First-principles data

r2SCAN gives the (001) surface plane of AgCuAl2S4 (I-42m, #121) (top layer Ag (out of AgCu), then 2 S and, on the other side, top layer Cu (out of AgCu), then 2 S) a surface energy γ̄ (mean of top and bottom surfaces) of 0.46 J/m2 and a half the trace of the mean surface stress tensor (tensile positive) of -0.3 N/m.
r²SCAN+rVV10 with HSE06 band edges gives Cs on the Hg site (Cs_{Hg}) in CsLiHgS2 (Cmme, #67) (in the growth regime where the defect forms most readily) a defect formation energy with E_F halfway between the VBM and CBM of 2.31 eV.
r2SCAN gives the (10-10) surface plane of Ba6PdAg (P-31c, #163) (top layer half a layer of Ba4Pd2, then Ba4Ag) a shift of the outer Ba atoms toward the vacuum, relative to the slab midplane of -0.58 Å and a shift of the outer Pd atoms toward the vacuum, relative to the slab midplane of -2.66 Å.
HSE06 gives a H interstitial (H_{i}) in scandium vanadate (Cmcm, #63) a charge-state transition level (+1/0) referenced to the VBM of 3.08 eV and a donor ionization energy (+1/0) of 1.54 eV.
r²SCAN+rVV10 gives the (11-2) surface plane of Ag2CdSnSe3S (Cm, #8) (top layer Se, then Sn, Se and Ag, from the bulk band edges) an ionization potential (IP) of 5.5 eV.
HSE06 gives the (01-12) surface plane of InCrF6 (R-3, #148) (top layer F, then 2 F, from the bulk band edges) an ionization potential (IP) of 10.2 eV.
r²SCAN with HSE06 band edges gives Cl on O's site in KS2O3 (Cc) (site 4a at 0.12 0.06 0.44) an acceptor ionization energy (0/−1) of 2.81 eV and a charge-state transition level (0/−1) under the CBM of 2.31 eV.
HSE06 gives a randomly substituted solid solution of Ga0.9In0.1TaO4 (P2/c, #13) a calculated band-gap energy of 5.2 eV.
r²SCAN with HSE06 band edges predicts that an As-on-Si substitution (As_{Si}) in Fe2TiSi (Fm-3m, #225) has a charge-state transition level (+1/0) referenced to the VBM of 1.92 eV and a donor ionization energy (+1/0) of 0.01 eV.
r²SCAN+rVV10 with HSE06 band edges predicts that a vacancy on the As sublattice (V_{As}) in Zn2Sn2As3P (C2, #5) (2a site at x = 0, y = 0.77, z = 0, growth conditions giving the lowest defect formation energy) (remark: further charges may be stable) has a defect formation energy at the valence band maximum (q = 0) of 1.48 eV and a defect formation energy at the valence band maximum (q = -1) of 2.17 eV.
HSE06 predicts that the (011) surface plane of BaLaAgTe2S (Cmcm, #63) (top layer Ag, then Te, from the bulk band edges) has a CBM depth below vacuum of 3.9 eV.
r2SCAN gives the (100) surface plane of HoNiSi2 (Cmcm, #63) (top layer HoNiSi2, then HoNiSi2) a mean in-plane tensile surface stress of 1.9 N/m.